Computed values

* PdSc (Pm-3m): G0W0 from r2SCAN excited-electron lifetime at 2 eV from one-shot GW 3.37 fs, inelastic mean free path (IMFP) of 2 eV electrons from G₀W₀ 1.2 nm, inelastic mean free path (IMFP) of 5 eV electrons from G₀W₀ 0.5 nm, G0W0 hole lifetime at 2 eV 4.6 fs, hole λ<sub>inel</sub> (2 eV, G₀W₀) 3.3 nm
* cherepanovite (rhodium monoarsenide), (011) surface plane: PBEsol specific surface energy 0.92 J m⁻²
* Zn<sub>2</sub>SrO<sub>3</sub> (Immm): PBE0 atomic volume 12.3 Å³/atom
* ZrPbO<sub>4</sub> (I4<sub>1</sub>/a): HSE06 calculated smallest direct gap 3.00 eV
* bcc iron (Im-3m), double counting: fixed, bands: r2scan, kelvin: 600: r2SCAN+DMFT at 600 K with a fixed double counting, paramagnetic, with an assumed rate for phonons paramagnetic-state thermoelectric power at 600 K from dynamical mean-field theory 0.0 μV K⁻¹
* ordered Ge<sub>0.5</sub>Si<sub>0.5</sub>O<sub>2</sub> (P3<sub>1</sub>21): HSE06 calculated smallest direct gap 6.61 eV, calculated electronic band gap E<sub>g</sub> with SOC included 6.51 eV
* AlTm<sub>2</sub>S (Cmcm): r²SCAN MFP below which phonons contribute 50% of κ<sub>lat</sub> at 300 K (r²SCAN, BTE) 62.4 nm, four-phonon (4ph) share of scattering among the phonons responsible for heat transport at 300 K from the Peierls–Boltzmann equation in r2SCAN 14.2 %
* Ag<sub>2</sub>Mg<sub>4</sub>La(310) slab (P4<sub>2</sub>/mnm): r²SCAN work function φ 3.35 eV
* LuInO3 (Ibca): HSE06 calculated smallest direct gap 3.60 eV
* In<sub>2</sub>Se<sub>3</sub> (indium(III) selenide) (Cc): derived from AMSET without the carriers' screening of phonons (r2SCAN's bands fitted to HSE06's, with spin-orbit coupling), and from the phonons' Boltzmann equation (r2SCAN+rVV10) figure of merit zT at 600 K and optimal hole doping, with κ<sub>l</sub> scaled from its 300 K value 0.176
* Zn<sub>2</sub>Cu<sub>6</sub>Ge(001) slab (P-1): r²SCAN specific surface energy 0.99 J m⁻²
* Ti3SnO (Cmcm): Eliashberg theory (on r2SCAN's linear response, with PBEsol's spin-orbit correction) linear specific heat coefficient γ<sub>el</sub> (r2SCAN, incl. any SOC correction) 15.05 mJ/(mol K²), superconducting transition temperature from anisotropic Eliashberg theory in r2SCAN, including any correction for spin-orbit coupling 8.7 K, λ 0.83, superconducting transition temperature from isotropic Eliashberg theory 7.6 K, r2SCAN Fermi-surface spread of the superconducting gap Δ<sub>k</sub>, including any spin-orbit correction 89 %, clean-limit λ<sub>L</sub> (r2SCAN, SOC-corrected where applicable) 83 nm
* In<sub>2</sub>CuLiSe<sub>4</sub> (I-4): Boltzmann equation in r2SCAN fraction of the phonon thermal conductivity carried by interband tunneling at 300 K (r2SCAN BTE) 1.18 %, κ<sub>L</sub>,max/κ<sub>L</sub>,min at 300 K (r2SCAN, BTE) 1.11, κ<sub>lat</sub> along the lowest-conductivity axis (T = 300 K, BTE, r²SCAN) 5.68 W m-1 K-1, ⟨Γ/ω⟩ (phonon BTE, r2SCAN, 300 K) 1.72 %, κ<sub>l</sub>,avg (300 K, phonon BTE, r2SCAN) 5.88 W m-1 K-1
* Y<sub>3</sub>Sb<sub>2</sub>Te (I4/mmm): r²SCAN crystal density 5.94 g cm⁻³, energy above the lowest-energy combination of other phases 11 meV/atom, cohesive energy (E<sub>coh</sub>) 4.77 eV per atom, density of states at the Fermi level 0.29 per eV per atom
* In<sub>2</sub>SrAs<sub>2</sub> (P6<sub>3</sub>/mmc): HSE06 smallest vertical energy difference, up to 5 eV, between the electron band and the next band near the conduction band edge in HSE06 1.03 eV
* MoW<sub>4</sub>O<sub>12</sub> (P1): r2SCAN+U net spin moment 0.00 Bohr magnetons per atom
* Hf<sub>3</sub>C<sub>2</sub>N (P-3m1), spin-orbit: if heavy: the Boltzmann equation for a metal (r2SCAN, scaled by Ziman's formula, with PBEsol's spin-orbit correction) phonon contribution to the electrical resistivity at 77 K (Ziman formula) 0.94 μΩ-cm
* Pt<sub>2</sub>BiTe<sub>3</sub> (P-3m1): r²SCAN crystal density 10.44 g cm⁻³, energy above the lowest-energy combination of other phases 1 meV/atom, cohesive energy (E<sub>coh</sub>) 3.81 eV per atom, density of states at the Fermi level 0.43 per eV per atom
* Cu<sub>2</sub>RuY<sub>3</sub> (P4/mmm): r²SCAN net spin moment 0.00 Bohr magnetons per atom
* MoNa<sub>3</sub>O<sub>4</sub> (Pmn2<sub>1</sub>): r2SCAN+U with independent particles and r2SCAN+U's gap, at long wavelengths zero-frequency birefringence at the independent-particle level 0.021, n(0) (IPA) 1.79
* Cu<sub>2</sub>GeTe<sub>2</sub>Se (Imm2): r2SCAN+rVV10 bulk modulus B 62 GPa
* In<sub>5</sub>CuTe<sub>8</sub> (P-42m): r2SCAN+rVV10 ΔE<sub>f</sub> -0.40 eV per atom
* Zr2Se2S (C2/m), (10-1) surface: r²SCAN specific surface energy 0.45 J m⁻²
* La4MgMo2O12 (P-1): Boltzmann equation in r2SCAN+U (remark: without scattering by spins) lattice thermal conductivity anisotropy κ<sub>max</sub>/κ<sub>min</sub> at 300 K (r2SCAN+U, BTE) 1.39, smallest principal value of the lattice thermal conductivity tensor at 300 K from the Boltzmann transport equation with r²SCAN+U 1.91 W m-1 K-1, r2SCAN+U direction-averaged lattice thermal conductivity κ<sub>L</sub> at 300 K 2.40 W m-1 K-1